First-principles data

Formula & Space group & System & Method & Remark & Result \\
\hline
gaseous BCl & - & name: boron monochloride & ωB97X-D3(BJ) & - & energy of zero-point vibrations 0.053 eV; vibrational frequency (harmonic) 858 1/cm \\
gaseous InH2(OEt) & - & name: ethoxodihydridoindium & binary-encounter-Bethe (BEB) theory on Hartree-Fock orbitals with an ωB97M-V threshold & not checked against measurements & total electron-impact ionization cross section at the peak 12.1 Å²; energy of the electron-impact ionisation cross-section maximum 79 eV \\
clean, distorted cubic TaN(100) surface & - & surface Ta atom (bonded to 5 N, and to N of the adsorbate; 0.1 Å below the adsorbate-free surface's top heavy atom) beside intact adsorbed N2O, coverage = 0.65/nm2 & r2SCAN+rVV10 & the thin slab distorts; the surface is metastable, as it has a lower form; at best metastable, as a reacted form is lower & shortest Ta–N bond length 2.15 angstrom; max. Ta-N bond distance 2.67 angstrom; interatomic distance of the Ta-N bond (substrate to adsorbate) 1.89 angstrom \\
OH adsorbed on bare Ti(0001) & - & coverage 0.84 per nm², intact & rev-vdW-DF2 & the same calculation in r2SCAN+rVV10 missed its lab check; the program warned about an electronic state; at best metastable, as a reacted form is lower in r2SCAN+rVV10 & adsorption energy E_ads (negative = exothermic) -5.87 eV \\
an isolated pair of neutral Ca and Ti atoms & - & lowest electronic state found, relative to the separate atoms & scalar-relativistic MP2 & not checked against measurements & pair interaction energy at an interatomic distance of 0.25 Å 5373.0 eV; pair interaction energy at an interatomic distance of 0.3 Å 3529.0 eV; pair interaction energy at an interatomic distance of 0.35 Å 2406.2 eV; pair interaction energy at an interatomic distance of 0.4 Å 1686.3 eV; pair interaction energy at an interatomic distance of 0.45 Å 1216.9 eV; pair interaction energy at an interatomic distance of 0.5 Å 905.6 eV \\
orthorhombic AuY & No. 63 & r²SCAN geometry, a < c < b setting & r2SCAN+SOC & - & Sharvin conductance per unit area through the (001) plane 0.378 ×10¹⁵ S/m²; Sharvin conductance per unit area through the (100) plane 0.445 ×10¹⁵ S/m²; Sharvin conductance per unit area through the (010) plane 0.364 ×10¹⁵ S/m²; Sharvin conductance per unit area through the (110) plane 0.450 ×10¹⁵ S/m²; Sharvin conductance per unit area through the (101) plane 0.467 ×10¹⁵ S/m²; Sharvin conductance per unit area through the (011) plane 0.377 ×10¹⁵ S/m² \\
4H-SiC & - & V_Si–C_Si center, 4H polytype, charge -1, spin 3/2, on the hexagonal site of Si and the quasi-cubic site of Si, about Cs symmetry, nucleus: Si with 4 C at 1.84 to 1.93 Å, 3.52 Å from the atom with the most spin, mean of 2 alike & DD-PBE0 on HSE06 geometries & - & site spin magnetisation (Voronoi-cell integration) 0.014 electrons \\
polar orthorhombic Hf0.5Zr0.5O2 (space group Pca2_1) with 3.12% of the cations replaced by Gd and 1.56% of the anions replaced by F & - & zero stress, one Zr16Hf15GdO63F special quasirandom structure (SQS) & r2SCAN meta-GGA & not checked against measurements & bulk modulus (Voigt–Reuss–Hill average) 210 GPa; modulus of rigidity (Hill average) 109 GPa \\